When oxygen vacancy in amorphous In–Ga–Zn–O (In:Ga:Zn = 1:3:6) (154-atom supercell, sample 6) is calculated with HSE06 (relaxed in HSE06) + transition-state theory with r2SCAN prefactors (remark: a learned potential made the glass; not checked against measurements; corrected for the glass's own relaxation), the log10 of the defect's diffusivity in cm²/s (charge +2, at 100 °C) is -21.0, the log10 of the defect's diffusivity in cm²/s (charge +2, at 200 °C) is -17.3, the log10 of the defect's diffusivity in cm²/s (charge +2, at 300 °C) is -14.9 and the log10 of the defect's diffusivity in cm²/s (charge +2, at 400 °C) is -13.2.